Computed values

[r²SCAN] Ni-Ga compound Ni₃Ga (P6₃/mmc, No. 194): d(log moment)/d(log volume) = 1.99, B = 200 GPa
[r²SCAN] Co-Ir-Al compound CoIrAl₂ (P4/mmm, No. 123): d(log moment)/d(log volume) = 2.87, B = 215 GPa
[r²SCAN] nickel iridium sulfide (NiIrS₄) (P2₁/c, No. 14): d(log moment)/d(log volume) = 1.47, B = 120 GPa
[r²SCAN] W-Co-Pt compound WCo₂Pt (I-4m2, No. 119): d(log moment)/d(log volume) = 2.12, B = 251 GPa
[r2SCAN+rVV10] strontium gold vanadium telluride (SrAuVTe₃) (P2₁/m, No. 11): d(log moment)/d(log volume) = 0.49, B = 39.9 GPa
[r²SCAN] Co-Pd compound CoPd₃ (I4/mmm, No. 139): d(log moment)/d(log volume) = -0.18, B = 175 GPa
[r²SCAN] VPd6Zn (P4/mmm): d(log moment)/d(log volume) = 3.36, B = 179 GPa
[r²SCAN] Zr-Co-Ga compound Zr₄Co₇Ga₆ (Im-3m, No. 229): d(log moment)/d(log volume) = 2.13, B = 137 GPa
[r²SCAN] Ti-V-Mo compound Ti₄V₂Mo (R-3m, No. 166): d(log moment)/d(log volume) = 1.93, B = 128 GPa
[r²SCAN] Ti-V compound Ti₅V (Amm2, No. 38): d(log moment)/d(log volume) = 1.81, B = 106 GPa
[r²SCAN] Ni4Rh (I4/mmm): d(log moment)/d(log volume) = 0.70, B = 224 GPa
[r²SCAN] Au2MnIn (Fm-3m): d(log moment)/d(log volume) = 0.32, B = 111 GPa
[r²SCAN] zirconium titanium nickel germanide (ZrTiNi₂Ge₄) (P4mm, No. 99): d(log moment)/d(log volume) = 2.85, B = 130 GPa
[r²SCAN] strontium ruthenium niobium oxide (Sr₂RuNbO₆) (I4/m, No. 87): d(log moment)/d(log volume) = 0.13, B = 184 GPa
[r²SCAN] zirconium cobalt phosphide (Zr₂Co₄P₃) (P-62m, No. 189): d(log moment)/d(log volume) = 6.63, B = 216 GPa
[r2SCAN+U] zinc tantalum molybdenum oxide (Zn₂TaMoO₆) (P2₁/m, No. 11): d(log moment)/d(log volume) = 0.20, B = 198 GPa